Crystal & Method & r(Ti–C) within the adsorbate [Å] & Largest C-C bond length inside the adsorbate [Å] \\
\hline
Ti(cyclo[CCHCHCHCH])(N(CH3)2)3 adsorbed on N/Ti-terminated TiN(100) & rev-vdW-DF2 & 2.11 & 1.45 \\